Cs3Zn2PaO6 (P-3m1, #164)
functional: r²SCAN
oxygen electric field gradient (Vzz): 4.54 ×10²¹ V/m²
O quadrupolar asymmetry parameter ηQ: 0.48
O quadrupolar coupling constant CQ (absolute value): 2.81 MHz
highest-frequency O NQR line: 0.809 MHz

Ca2Co2B2P4O16(OH)2·4H2O (P-1)
functional: r2SCAN+U
saturation magnetization: 0.17 T